## Cs3KH3Br [Pmmm]
DFT (PBEsol) results
ΘD (elastic): 151.3 K

## Ti4NiPd [Cmmm]
HSE06 hybrid DFT results
ΘD (elastic): 436.6 K

## Hf3TaC4 [Pmmm]
DFT (PBEsol) results
ΘD (elastic): 566.7 K

## ordered Zr0.25Ti0.75TaSi [Amm2]
PET-OMAD-S (machine-learned potential) results
ΘD (elastic): 304.0 K

## Na2AcYS4 [P2/m]
DFT (PBEsol) results
ΘD (elastic): 283.1 K

## SnPAsO6 [P312]
SOGGA results
ΘD (elastic): 516.9 K

## ordered Ge0.5Si0.5S2 [I-4]
r2SCAN meta-GGA results
ΘD (elastic): 305.2 K

## Ru2GeAl [P4/mmm]
HSE06 hybrid DFT results
ΘD (elastic): 493.0 K

## KCdSbI5Br [P1]
DFT (PBEsol) results
ΘD (elastic): 93.70 K

## Au2NiGa [P4/mmm]
r2SCAN meta-GGA results
ΘD (elastic): 203.8 K

## LaYO3 [Imma]
DFT (PBEsol) results
ΘD (elastic): 418.0 K

## ordered Cd0.5Zn0.5S0.25Se0.75 [Amm2]
Stillinger-Weber (force field) results
ΘD (elastic): 282.7 K

## Hf2Nb2CN3 [Pmmm]
DFT (PBEsol) results
ΘD (elastic): 593.7 K

## InGa3AsSb3 [R3m]
HSE06 hybrid DFT results
ΘD (elastic): 255.3 K

## VPtGe [P21/m]
DFT (PBEsol) results
ΘD (elastic): 353.1 K

## CsBeBr3 [C2/m]
DFT (PBEsol) results
ΘD (elastic): 110.8 K